First-principles data

With r²SCAN+rVV10, we obtain for Ir3Te2I5 (#2) a net magnetic moment μ of 0.0 μB/atom.
Calculations on ZnAu2Mn (#225) with GGA-PBE yield a net magnetic moment μ of 1.0 μB/atom. In experiments on ZnAu2Mn (B2, Pm-3m), the saturation moment per atom is 1.15 μB.